Simulation summary

Q: What does DFT (LDA) give for ScGe2SbSe5 [P3m1] (-1.5% biaxial strain in the (0001) plane)?
A: The hole mass (harmonic mean over directions) is 0.640 m_e.

Q: What does PBE+D3(BJ) give for demicheleite-(Cl) (bismuth sulfochloride) (ε_[010] = -1.5%, uniaxial)?
A: The hole mass (harmonic mean over directions) is 0.692 m_e, the energy relative to the unstrained cell is 1.050 meV/atom and the uniaxial stress, positive in tension is -0.821 GPa.

Q: What does AM05 give for Mg3ZnSn2O8 [R-3m] (remark: doubtful)?
A: The hole mass (harmonic mean over directions) is 1.494 m_e.

Q: What does WC give for theta-aluminum oxide (biaxially strained by +2% in the (001) plane)?
A: The hole mass (harmonic mean over directions) is 5.020 m_e.

Task: estimate the DFT-PBE result for Ta2O5 [Pmm2] (+2.25% shear strain between [001] and [100]).
Answer: hole mass (harmonic mean over directions) 1.887 m_e, energy relative to the unstrained cell 1.437 meV/atom and shear stress 1.593 GPa

Task: estimate the DFT-PBEsol result for monoclinic O6 Si2 Ti1 [C2] (biaxially strained by +1% in the (100) plane).
Answer: hole mass (harmonic mean over directions) 2.611 m_e

Task: estimate the DFT-PBEsol result for rhombohedral Cd4 Mg2 Se7 Zn1 [R3m] (ε_[0001] = +2%, uniaxial).
Answer: hole mass (harmonic mean over directions) 0.290 m_e, energy relative to the unstrained cell 1.980 meV/atom and uniaxial stress, positive in tension 1.285 GPa

Q: What does DFT (LDA) give for NaKNb2O6 [R3] (remark: doubtful)?
A: The hole mass (harmonic mean over directions) is 1.941 m_e.

Task: estimate the DFT-PBE result for rhombohedral Al1 Ga6 P7 [R3m].
Answer: hole mass (harmonic mean over directions) 0.223 m_e

Q: What does DFT-PBEsol give for monoclinic ordered SbP0.5As1.5Ga [Pm]?
A: The hole mass (harmonic mean over directions) is 0.390 m_e, the shear modulus (Hill average) is 18.35 GPa, the Young's modulus (Hill average) is 46.92 GPa, the Poisson's ratio (Hill average) is 0.278 and the longitudinal speed of sound in a polycrystal is 3.397 km/s.

Task: estimate the rev-vdW-DF2 result for monoclinic Li1 P1 S3 [C2/m] (remark: doubtful).
Answer: hole mass (harmonic mean over directions) 1.103 m_e

Task: estimate the PBE+D3 result for tetragonal Ba1 Cs2 I6 Pb1 [P4/mmm].
Answer: hole mass (harmonic mean over directions) 0.241 m_e

Q: What does DFT-PBE give for Ga4Al2P3Sb3 [P-4m2] (-2.4% uniaxial strain along [110]) (remark: doubtful: the gap is so narrow that the bands may be inverted)?
A: The hole mass (harmonic mean over directions) is 0.085 m_e.

Q: What does DFT-PBE give for Li3PS2Se2 [Fmm2] (-1.5% uniaxial strain along [001])?
A: The hole mass (harmonic mean over directions) is 1.332 m_e, the energy relative to the unstrained cell is 0.129 meV/atom and the uniaxial stress, positive in tension is -0.108 GPa.

Task: estimate the WC result for BaCd2P2 [P-3m1] (+1% biaxial strain in the (11-20) plane, other dimensions held).
Answer: hole mass (harmonic mean over directions) 0.115 m_e

Task: estimate the DFT-r2SCAN result for BaSrZr2O6 [Amm2] (remark: doubtful).
Answer: hole mass (harmonic mean over directions) 1.347 m_e

Q: What does DFT-PBE give for 6H-silicon carbide [P6_3mc] (+1% axial strain along [11-20] at fixed cross-section)?
A: The hole mass (harmonic mean over directions) is 0.621 m_e, the energy relative to the unstrained cell is 1.541 meV/atom and the uniaxial stress, positive in tension is 4.731 GPa.
When unstrained SiC (6H, P63mc) is measured, the hole mass is 1 m_e.

Task: estimate the PBE+D3(BJ) result for rhombohedral ordered AlTe0.5Se0.5 [R3m].
Answer: hole mass (harmonic mean over directions) 0.329 m_e, shear modulus (Hill average) 17.05 GPa, Young's modulus (Hill average) 42.57 GPa, elastic constant C11 80.82 GPa and elastic constant C12 20.91 GPa

Q: What does vdW-DF-cx give for trigonal ordered Ge0.5Si0.5O2 [P321] (at a pressure of 9 GPa)?
A: The hole mass (harmonic mean over directions) is 1.750 m_e.

Q: What does AM05 give for monoclinic Hf1 O5 W1 [Pm]?
A: The hole mass (harmonic mean over directions) is 2.010 m_e.

Task: estimate the DFT-PBEsol result for hexagonal ordered W0.5Mo0.5O2 [P-6m2].
Answer: hole mass (harmonic mean over directions) 0.530 m_e

Q: What does vdW-DF-cx give for ScAlN2 [C2/m] (+1.6% biaxial strain in the (010) plane, other dimensions held)?
A: The hole mass (harmonic mean over directions) is 0.419 m_e.

Q: What does MS2 give for SnGeSe4 [I-4] (+1.5% biaxial strain in the (001) plane, other dimensions held)?
A: The hole mass (harmonic mean over directions) is 0.559 m_e, the energy relative to the unstrained cell is 0.902 meV/atom and the mean in-plane stress, positive in tension is 0.412 GPa.

Task: estimate the PBE+D3(BJ) result for triclinic Ag1 B4 Na7 O10 [P1] (remark: doubtful).
Answer: hole mass (harmonic mean over directions) 8.440 m_e